Simulation summary

| crystal | space group | case | functional | density of states within about 0.2 eV of the Fermi level [states/eV per atom] |
|---|---|---|---|---|
| GaY2Si2 | Immm, No. 71 | - | SCAN+rVV10 | 0.448 |
| AlGa3Ba | I4mm, No. 107 | (100) facet, film thickness 9.1 Å | r2SCAN+SOC | 0.518 |
| Ga3NiCo2 | P4/mmm, No. 123 | - | HISS | 0.158 |
| Co2N | - | (100)-oriented film, ~8 Å thick | DFT (PBEsol) | 1.081 |
| Heusler GaNi2Ta | - | (110) facet, film thickness 6.3 Å | r2SCAN+rVV10 | 0.795 |
| NbSn2S4Se2 | C2/m | sheet, 3 layers | TM | 0.236 |
| Sn2In2AuSb | R-3m, No. 166 | (11-20) facet, film thickness 8.1 Å | HSEsol | 0.480 |
| Zn4Pd4Ba3 | I-43m, No. 217 | (100) facet, film thickness 7.9 Å | DFT-LDA | 0.494 |